First-principles data

Formula, Symmetry, Case, Functional, Minimum optical phonon frequency ω_min at the Γ point (imaginary modes negative) [cm^-1]
Ga2GeSe, I-42d, at 8 GPa, DFT-PBEsol, 42.90